Q: What does r2SCAN+rVV10 give for monolayer MoTe2 with an adsorbed Mn_5 cluster (most stable configuration found, no reaction with the surface) (remark: this method missed its lab check; rests on an intact structure that is metastable against reacting with the surface)?
A: The E_b = (E_slab + n E_atom − E_cluster/slab)/n is 1.66 eV and the ΔE of fission into supported clusters of size 3 and 2 is 0.67 eV.

Task: estimate the PBEsol result for a 4-atom Nb cluster on θ-TaN(0001), with a full layer of NH in the places of the next N (lowest form found, unreacted with the surface) (remark: the same calculation in r2SCAN+rVV10 missed its lab check; a larger cell may hold a lower, longer shape; rests on an intact structure that is metastable against reacting with the surface; the program warned about an electronic state; an idealized termination).
Answer: E_b = (E_slab + n E_atom − E_cluster/slab)/n 5.79 eV

Q: What does RPBE give for Pd_5 cluster on TiN(111) with F at 100% of the next-layer N sites (most stable configuration found, no reaction with the surface) (remark: the same calculation in r2SCAN+rVV10 missed its lab check; rests on an intact structure that is metastable against reacting with the surface; an idealized termination)?
A: The E_b = (E_slab + n E_atom − E_cluster/slab)/n is 1.51 eV and the ΔE of fission into supported clusters of size 3 and 2 is 3.31 eV.

Q: What does HSE06+D3(BJ)//r2SCAN+rVV10 give for Co_6/β-Si3N4(10-10) with surface NH2 and NH densities of 4.5 and 4.5 nm⁻², respectively (most stable configuration found, no reaction with the surface) (remark: the same calculation in r2SCAN+rVV10 missed its lab check; an atom lies within the surface)?
A: The E_b = (E_slab + n E_atom − E_cluster/slab)/n is 2.06 eV and the ΔE of fission into supported clusters of size 4 and 2 is 1.38 eV.